First-principles data

## NiAl (Pm-3m), dissolved Hf, rich limits set by the pure elements or spontaneous vacancies, ignoring other compounds
PBEsol on r²SCAN geometries results
remark: the same calculation in r2SCAN missed its lab check; this route is in doubt
equilibrium activation energy of diffusion by Ni vacancies, from its most stable site (Ni-rich): 6.74 eV
equilibrium activation energy of diffusion by Al vacancies, from its most stable site (Ni-rich): 2.59 eV
equilibrium activation energy of diffusion by Ni vacancies, from its most stable site (Al-rich): 3.38 eV
equilibrium activation energy of diffusion by Al vacancies, from its most stable site (Al-rich): 3.71 eV

## orthorhombic nickel silicide NiSi (Pnma), Co dissolved, chemical potentials bounded by the elemental phases or spontaneous vacancy formation, competing compounds not considered
r²SCAN results
remark: this method missed its lab check
equilibrium activation energy of diffusion by Ni vacancies, from its most stable site (Ni-rich): 4.71 eV
equilibrium activation energy of diffusion by Ni vacancies, from its most stable site (Si-rich): 3.77 eV